| Compound | Space group | Case | Functional | Remark | Result |
|---|---|---|---|---|---|
| MgHgGe2P4 | I-4 | - | r2SCAN | - | effective mass of electrons 0.13 m_e |
| Nb<sub>10</sub>Cr | C2/m, #12 | - | HSE06 | - | formation energy 0.13 eV atom⁻¹ |
| D03 Fe<sub>3</sub>Ge | - | no spin | RPA@PBEsol | doubtful: it includes the strain energy of another functional's geometry | energy relative to the ferromagnetically initialized state 352.3 meV per Fe atom |
| WRuCoAl | Pmmm | - | LDA | - | DOS near E<sub>F</sub> (about ±0.2 eV) 0.796 states/eV per atom; Fermi-surface average of v<sub>F</sub> 3.245 10⁵ m/s; spin polarisation in the vicinity of the Fermi level 10.61 %; G<sub>VRH</sub> 73.70 GPa; E<sub>Hill</sub> 202.2 GPa; maximum local spin moment 1.046 Bohr magnetons |
| Ni<sub>6</sub>PtPd | Fm-3m, #225 | - | r2SCAN | - | formation energy -0.02 eV atom⁻¹ |
| B2 RhIn | - | +0.5% uniaxial strain along [111] | HSE06 | - | DOS near E<sub>F</sub> (about ±0.2 eV) 0.343 states/eV per atom; Fermi-surface average of v<sub>F</sub> 7.734 10⁵ m/s |
| BaCo<sub>2</sub>Cl<sub>6</sub> | P-31m, #162 | - | TASK | - | magnetic moment per atom 0.67 μB per atom |
| Ir<sub>2</sub>Ni<sub>4</sub>Ga<sub>2</sub>C | P4/mmm, #123 | - | SCAN+rVV10 | doubtful: it includes the strain energy of another functional's geometry | formation energy -0.17 eV atom⁻¹ |
| MgCuAgI<sub>4</sub> | Aem2, #39 | - | vdW-DF-cx | doubtful: it includes the strain energy of another functional's geometry | total energy with respect to the I-4-ordered phase 1.265 meV atom⁻¹ |
| Zr<sub>5</sub>Ru<sub>4</sub>Co | P4/mmm, #123 | at 3 GPa | LDA | doubtful | DOS near E<sub>F</sub> (about ±0.2 eV) 0.487 states/eV per atom |
| Rb<sub>2</sub>CsNbO<sub>4</sub> | I-42m, #121 | - | AM05 | - | calculated minimum direct band gap 3.660 eV |
| Ga<sub>3</sub>BN<sub>2</sub>P<sub>2</sub> | Pm, #6 | on the lattice of Ga3BN2As2 | HISS | - | calculated band gap 0.00 eV |
| LiHfIrSn | F-43m, #216 | - | PBEsol | - | elastic tensor component C<sub>44</sub> 111.2 GPa; ν<sub>VRH</sub> 0.279; polycrystalline longitudinal sound velocity 4.600 km s⁻¹; shear sound speed (polycrystalline) 2.545 km s⁻¹; elastic Debye temperature θ<sub>D</sub> 333.2 K |
| CoAl<sub>8</sub> | I4/mmm, #139 | - | HSE06 | - | DOS near E<sub>F</sub> (about ±0.2 eV) 0.449 states/eV per atom |
| Al<sub>5</sub>N<sub>3</sub>Sb<sub>2</sub> | I4/mmm, #139 | - | r2SCAN | doubtful | DOS near E<sub>F</sub> (about ±0.2 eV) 0.330 states/eV per atom |
| Zn<sub>2</sub>CdS<sub>3</sub> | Cmc2<sub>1</sub>, #36 | - | HSE06 | - | lowest zone-centre optic mode frequency (negative when imaginary) 58.75 1/cm |
| Ru<sub>3</sub>Ag<sub>2</sub>Ni<sub>7</sub> | P3m1, #156 | - | PBEsol | - | DOS near E<sub>F</sub> (about ±0.4 eV) 1.370 states/eV per atom; spin polarisation in the vicinity of the Fermi level -25.80 %; maximum local spin moment 0.637 Bohr magnetons |
| SrAg<sub>2</sub>GeS<sub>2</sub>Se<sub>2</sub> | P1, #1 | -3% biaxial strain in the (010) plane, other dimensions held | HSE06 | - | calculated minimum direct band gap 1.150 eV; elastic strain energy 15.22 meV atom⁻¹; average in-plane stress (σ<sub>xx</sub> + σ<sub>yy</sub>)/2 (tensile > 0) -3.507 GPa |
| WMn<sub>2</sub>GaB<sub>4</sub> | Pmmm, #47 | - | PET-OMat-S (machine-learned potential) | - | G<sub>VRH</sub> 107.4 GPa; E<sub>Hill</sub> 275.9 GPa; ν<sub>VRH</sub> 0.285; polycrystalline longitudinal sound velocity 6.283 km s⁻¹; shear sound speed (polycrystalline) 3.447 km s⁻¹; elastic Debye temperature θ<sub>D</sub> 543.2 K |
| MgHg3S4 | P-43m | - | MACE-MPA-0 (machine-learned potential) | without LO-TO splitting | highest-frequency Γ mode without LO–TO splitting 296 1/cm |
| AuSb<sub>3</sub>O<sub>6</sub> | P2/m, #10 | at 10 GPa | PBEsol | - | calculated minimum direct band gap 0.730 eV |
| WMoN<sub>2</sub> | P-6m2, #187 | - | TM | - | DOS near E<sub>F</sub> (about ±0.2 eV) 0.536 states/eV per atom; Fermi-surface average of v<sub>F</sub> 6.179 10⁵ m/s |
| Ge<sub>3</sub>SiC<sub>4</sub> | Pm, #6 | - | LDA | - | DOS near E<sub>F</sub> (about ±0.2 eV) 0.221 states/eV per atom |
| SnPb<sub>12</sub>Si | R3m, #160 | - | BEEF-vdW | doubtful: it includes the strain energy of another functional's geometry | formation energy 0.34 eV atom⁻¹ |